Simulation summary

When a (0001) slab of Ca2Rh3Si (R-3m) is calculated with r2SCAN, the surface energy γ is 1.36 J/m².